compound	space group	theory	result
CsLuI3	No. 194	r²SCAN+rVV10	lowest plasma energy E_p over electric-field directions 1.22 eV; solar absorptance of a flat surface 80 %; plasmonic figure of merit −ε′/ε″ at 633 nm 0.00; reflectivity at 633 nm 7 %
Cs2Au	No. 63	r²SCAN	lowest plasma energy E_p over electric-field directions 1.37 eV; solar absorptance of a flat surface 75 %; daylight transmittance at a film thickness of 200 nm 14 %; median-to-maximum ratio of the plasma frequencies along the three principal axes 0.94